formula & symmetry & case & method & volume [Å^3/atom] \\
\hline
magnesium germanium nitride (MgGeN$_2$) & R3m, no. 160 & +1% equibiaxial strain in (0001) & PBE & 12.5 \\
BeZn3S4 & P3m1 & -1% biaxial strain in the (11-20) plane & PBEsol & 17.8 \\